First-principles data

Crystal; Symmetry; System; Method; Remark; Result
CeCr2Si2C; P4/mmm; (101) surface, terminated by a half-occupied layer of CrC over Si; r2SCAN; -; tensile surface stress averaged over directions 0.0 N/m
C-type scandium oxide; -; complex formed by a zirconium atom occupying a scandium lattice site and a nitrogen atom occupying an oxygen lattice site; r2SCAN; -; "metastable transition level above valence band (+4/+3) 0.07 eV; metastable transition level above valence band (0/-1) 4.67 eV; metastable transition level above valence band (-1/-2) 4.61 eV"
ordered Mg0.5Cd0.5SnAs2; I-4; indium atom occupying a cadmium lattice site, in the growth environment that most promotes this defect; r2SCAN+rVV10 with HSE06 band edges; further charges may be stable; formation energy with Fermi level in mid gap -0.15 eV
InGaAs2; P-4m2; He migration by the interstitial mechanism, ordered zinc-blende, charge 0; r2SCAN; -; "migration barrier (within the (0 0 1) plane) 0.48 eV; upper bound on the migration barrier (in all three dimensions) 0.68 eV"